Simulation summary

1. parallel bilayer of PtS2 on GaS in AbbA AbC stacking, sites lettered from the bottom, anions in capitals, strained to a common lattice: DFT-LDA (remark: not checked against measurements) energy relative to AbbA BcA stacking 74.55 meV per unit cell, interlayer spacing between the facing atomic planes 3.681 Å, electrostatic potential step (vacuum above minus below) -58.9 mV
2. parallel bilayer of SnS2 on GaS with its upper layer shifted 5/6 of the cell's long diagonal from AbbA AbC stacking, sites lettered from the bottom, anions in capitals, strained to a common lattice, AbbA BcA is at 1/3: r2SCAN+rVV10 (remark: not checked against measurements) energy relative to AbbA BcA stacking 42.83 meV per unit cell, interlayer spacing between the facing atomic planes 3.519 Å, electrostatic potential step (vacuum above minus below) -13.7 mV
3. parallel bilayer of PtSe2 on GaSe with its upper layer shifted 1/6 of the cell's long diagonal from AbbA AbC stacking, sites lettered from the bottom, anions in capitals, strained to a common lattice, AbbA BcA is at 1/3: r2SCAN+rVV10 (remark: not checked against measurements) energy relative to AbbA BcA stacking 49.75 meV per unit cell, interlayer spacing between the facing atomic planes 3.597 Å, electrostatic potential step (vacuum above minus below) -111.2 mV
4. parallel bilayer of CdI2-type CaCl2 on InSe with its upper layer shifted 5/6 of the cell's long diagonal from AbbA AbC stacking, sites lettered from the bottom, anions in capitals, strained to a common lattice, AbbA BcA is at 1/3: r2SCAN+rVV10 (remark: not checked against measurements) energy relative to AbbA BcA stacking 44.10 meV per unit cell, interlayer spacing between the facing atomic planes 3.531 Å, electrostatic potential step (vacuum above minus below) 52.9 mV
5. parallel bilayer of SnSe2 on GaSe with its upper layer shifted 5/6 of the cell's long diagonal from AbbA AbC stacking, sites lettered from the bottom, anions in capitals, strained to a common lattice, AbbA BcA is at 1/3: r2SCAN+rVV10 (remark: not checked against measurements) energy relative to AbbA BcA stacking 46.63 meV per unit cell, interlayer spacing between the facing atomic planes 3.628 Å, electrostatic potential step (vacuum above minus below) -36.1 mV